Simulation summary

Calculations on AlCo in R3̄m, no. 166 (nonmagnetic calculation) with DFT (PBE) (remark: doubtful: it includes the strain energy of another functional's geometry) yield an E − E(FM start) of 22.66 meV per Co atom.